{"compound": "tetragonal TiNbO4", "space_group": "I-4m2", "system": "Hf_Ti center, 1 in 5", "method": "HSE06", "total magnetic moment per cell [μB]": 3.911, "largest single-site spin moment (m_max) [μB]": 0.575}
{"compound": "tetragonal Sn2SiGeC4", "space_group": "P-4m2", "system": "In_Sn center, 1 in 8", "method": "revPBE", "remark": "doubtful", "total magnetic moment per cell [μB]": 0.147, "largest single-site spin moment (m_max) [μB]": 0.026}
{"compound": "monoclinic zinc tungstate", "space_group": "P2/c", "system": "Nb_W center, 1 in 4", "method": "PBE", "total magnetic moment per cell [μB]": 0.952, "largest single-site spin moment (m_max) [μB]": 0.085}
{"compound": "InAlO3", "space_group": "R32", "system": "N substituting for O (next to 2 Al and 2 In), 1 in 24", "method": "PBEsol", "total magnetic moment per cell [μB]": 0.999, "largest single-site spin moment (m_max) [μB]": 0.461}
{"compound": "titanium disulfide", "system": "vanadium substituting for titanium in a sheet, 1 in 12", "method": "LDA", "remark": "doubtful: the moment doesn't fit the electron count, so bands are partly filled on this k-mesh", "total magnetic moment per cell [μB]": 0.656, "largest single-site spin moment (m_max) [μB]": 0.354}
{"compound": "rhombohedral Li2TiMoO6", "space_group": "R3", "system": "Zn_Li center (6-fold site), 25% Zn", "method": "LDA+U", "remark": "doubtful", "total magnetic moment per cell [μB]": 0.998, "largest single-site spin moment (m_max) [μB]": 0.861}
{"compound": "ScGaO3", "space_group": "R3c", "system": "N substituting for O, 16.7% N", "method": "PBE", "total magnetic moment per cell [μB]": 1, "largest single-site spin moment (m_max) [μB]": 0.527}
{"compound": "trigonal InAlSeTe", "space_group": "P3m1", "system": "Cd_In center (next to 1 Al and 3 Te), 1 in 8", "method": "LDA", "remark": "doubtful: the moment doesn't fit the electron count, so bands are partly filled on this k-mesh", "total magnetic moment per cell [μB]": 0.555, "largest single-site spin moment (m_max) [μB]": 0.076}
{"compound": "zinc-blende AlAs", "space_group": "F-43m", "system": "neutral Al vacancy, 32-atom cell", "method": "r²SCAN", "remark": "doubtful: the moment doesn't fit the electron count, so bands are partly filled on this k-mesh", "total magnetic moment per cell [μB]": 1.805, "largest single-site spin moment (m_max) [μB]": 0.197}
{"compound": "orthorhombic MgHg2ZnS4", "space_group": "Pmm2", "system": "As_S center (next to 4 Hg), 25% As", "method": "r²SCAN", "remark": "doubtful", "total magnetic moment per cell [μB]": 0.429, "largest single-site spin moment (m_max) [μB]": 0.155}
{"compound": "rhombohedral B4C", "space_group": "R-3m", "system": "neutral B vacancy (next to 5 B and 1 C), 60-atom cell", "method": "r²SCAN", "total magnetic moment per cell [μB]": 1, "largest single-site spin moment (m_max) [μB]": 0.094}
{"compound": "orthorhombic tantalum pentoxide", "space_group": "Pmmn", "system": "N_O center (site 3 of 3), 10% N", "method": "r²SCAN", "total magnetic moment per cell [μB]": 1, "largest single-site spin moment (m_max) [μB]": 0.546}